Task: estimate the PET-MAD-S 1.6 (machine-learned potential) result for the (1 0 0) surface of Cu₂Zn (space group #12) (thickness t = 7.9 Å).
Answer: E_surf 1.61 J/m2

Q: What does PBE+D3(BJ) give for Bi_Sb⁰ (site 3 of 3) in BiSb₃Te₆ (space group #8) (30-atom supercell)?
A: The mean radial displacement of the defect's first coordination shell (positive outward) is 0.050 angstrom and the greatest distance moved by any host atom is 0.067 angstrom.

Task: estimate the Stillinger-Weber (force field) result for Cd₃SSeTe (space group #8).
Answer: incompressibility 51 GPa

Task: estimate the GGA-PBE result for a freestanding sheet of ordered Sn₀.₅Ge₀.₅Te₀.₇₅Se₀.₂₅.
Answer: nearest-neighbor distance averaged over all atoms 2.738 angstrom, thickness between the outermost atoms 3.061 angstrom, a 8.691 angstrom, cell length b 9.212 angstrom, Se–neighbour distance averaged over the 3 closest atoms 2.666 angstrom and Te–neighbour distance averaged over the 3 closest atoms 2.959 angstrom

Q: What does GGA-PBEsol give for Li₄H₈O₄IBr₂Cl (space group #6)?
A: The volume per atom is 12.5 A^3/atom.

Q: What does HSE06@PBE give for the (001) surface of rock-salt AgCl (space group Fm-3m) (14.0 Å film)?
A: The ionization energy is 6.68 eV.
Experiment gives AgCl (Fm-3m) an ionisation energy of 7.55 eV (UPS).

Task: estimate the BLYP result for a (111)-cut slab of Au (thickness ~12 Å, Ni replacing the outermost Au atoms).
Answer: vacuum work function 4.33 eV

Q: What does GGA-PBEsol give for LaScAs2O8 (space group I-4m2)?
A: The alloy formation enthalpy from the I41/amd parent compounds LaAsO₄ and ScAsO₄ is 73.21 meV/atom.

Task: estimate the HSE06@PBE result for a freestanding sheet of ordered Cd₀.₅Zn₀.₅Cl₂ (space group #12) (2-layer slab).
Answer: conduction band minimum below the vacuum level 3.52 eV

Q: What does PW91 give for As_S (7-fold site) in K₆ZnS₄ (space group #186) (12.5% As substitution)?
A: The total magnetic moment per cell is 1 Bohr magnetons and the largest single-site spin moment (m_max) is 0.653 Bohr magnetons.

Q: What does GGA-PBE give for a freestanding sheet of NbSnPtS₆ (space group #8) (1L)?
A: The calculated energy band gap is 0.00 eV.

Q: What does revPBE give for V substituting for Mo in K3Mo2O7I (space group P63/mmc) (1 in 4)?
A: The total magnetic moment per cell is 1 Bohr magnetons and the largest single-site spin moment (m_max) is 0.358 Bohr magnetons.